Calculated properties

Crystal, System, Method, Remark, Result
amorphous Ga-Zn oxide (Ga:Zn = 2:1), "O atom (neighbours Ga at 1.87 Å (which has 4 O), Ga at 1.89 Å (4 O), Ga at 1.95 Å (5 O)), defect-free, quenched sample 4, 1 eV broadening, energy scale calibrated to ZnO's measured peak", r2SCAN with a full core hole, not checked against measurements; a learned potential made the glass, absolute height of the 1st of 2 peaks in the oxygen K-edge absorption spectrum 1.21 Mb; O K-edge XAS peak cross-section (peak 2 of 2) 0.95 Mb
amorphous In-Ga oxide (In:Ga = 1:5), "O atom (neighbours Ga at 1.82 Å (which has 5 O), Ga at 1.89 Å (5 O), Ga at 1.92 Å (5 O)), defect-free, quenched sample 7, 1 eV broadening, energy scale calibrated to ZnO's measured peak", r2SCAN with a full core hole, not checked against measurements; a learned potential made the glass, absolute height of the 1st of 3 peaks in the oxygen K-edge absorption spectrum 0.87 Mb; O K-edge XAS peak cross-section (peak 2 of 3) 0.88 Mb; O K-edge absorption cross section at the 3rd of 3 peaks 0.85 Mb
"InGaZnO4 (amorphous, quench rate = 3 K/ps)", "O atom (neighbours Ga at 1.82 Å (which has 4 O), Zn at 1.94 Å (4 O), In at 2.07 Å (5 O)), sample 6, generated by quenching, no defect introduced, smeared by 1 eV, energy axis anchored to the peak position measured for ZnO", r2SCAN with half a core hole, not checked against measurements; a learned potential made the glass, absolute height of the 1st of 3 peaks in the oxygen K-edge absorption spectrum 0.99 Mb; O K-edge XAS peak cross-section (peak 2 of 3) 1.10 Mb; O K-edge absorption cross section at the 3rd of 3 peaks 0.45 Mb
amorphous In-Ga-O with In:Ga = 3:1, "O atom (neighbours Ga at 1.86 Å (which has 4 O), In at 2.07 Å (6 O), In at 2.09 Å (6 O); 2.92 Å from the defect) at an O vacancy (charge +2; the missing O was bonded to 4 In; nearest metals In at 2.5 Å, In at 2.6 Å, In at 2.7 Å, In at 2.8 Å and Ga at 2.9 Å), smeared by 1 eV, energy axis anchored to the peak position measured for ZnO", LAK with a full core hole on r2SCAN geometries, not checked against measurements; a learned potential made the glass, absolute height of the 1st of 2 peaks in the oxygen K-edge absorption spectrum 0.96 Mb; O K-edge XAS peak cross-section (peak 2 of 2) 0.68 Mb
amorphous In-Ga-Zn oxide (In:Ga:Zn = 2:3:1), "O atom (of a hydroxyl; neighbours Zn at 1.97 Å (which has 4 O), In at 2.14 Å (5 O), In at 2.55 Å (6 O); H at 0.974 Å; 0.97 Å from the defect) at interstitial H (charge +1; as a hydroxyl; nearest metals Zn at 2.3 Å, Ga at 2.6 Å, In at 2.6 Å, In at 2.7 Å and Ga at 2.9 Å), 1 eV broadening, energy scale calibrated to ZnO's measured peak", r2SCAN with half a core hole, not checked against measurements; a learned potential made the glass, absolute height of the 1st of 3 peaks in the oxygen K-edge absorption spectrum 0.69 Mb; O K-edge XAS peak cross-section (peak 2 of 3) 1.29 Mb; O K-edge absorption cross section at the 3rd of 3 peaks 0.58 Mb
amorphous In-Zn-O with In:Zn = 5:1, "O atom (neighbours In at 2.02 Å (which has 4 O), In at 2.12 Å (6 O), In at 2.18 Å (6 O)), sample 1, generated by quenching, no defect introduced, smeared by 1 eV, energy axis anchored to the peak position measured for ZnO", r2SCAN with half a core hole, not checked against measurements; a learned potential made the glass, absolute height of the 1st of 2 peaks in the oxygen K-edge absorption spectrum 1.00 Mb; O K-edge XAS peak cross-section (peak 2 of 2) 0.99 Mb
amorphous In-Ga-Zn oxide (In:Ga:Zn = 3:2:1), "O atom (neighbours In at 2.08 Å (which has 4 O), In at 2.10 Å (6 O), In at 2.11 Å (5 O), In at 2.23 Å (6 O); 2.82 Å from the defect) at an O vacancy (charge +2; the missing O was bonded to 4 In; nearest metals In at 2.4 Å, In at 2.6 Å, In at 2.6 Å, In at 2.7 Å and Ga at 3.8 Å), 1 eV broadening, energy scale calibrated to ZnO's measured peak", r2SCAN with half a core hole, not checked against measurements; a learned potential made the glass, absolute height of the 1st of 3 peaks in the oxygen K-edge absorption spectrum 0.82 Mb; O K-edge XAS peak cross-section (peak 2 of 3) 0.97 Mb; O K-edge absorption cross section at the 3rd of 3 peaks 0.87 Mb
"In-Ga-Zn oxide (amorphous, 1:2:1 metal atomic ratio)", "O atom (neighbours Ga at 1.85 Å (which has 4 O), In at 2.01 Å (5 O), In at 2.09 Å (5 O)), sample 5, generated by quenching, no defect introduced, smeared by 1 eV, energy axis anchored to the peak position measured for ZnO", LAK with a full core hole on r2SCAN geometries, not checked against measurements; a learned potential made the glass, absolute height of the 1st of 3 peaks in the oxygen K-edge absorption spectrum 0.91 Mb; O K-edge XAS peak cross-section (peak 2 of 3) 0.84 Mb; O K-edge absorption cross section at the 3rd of 3 peaks 0.42 Mb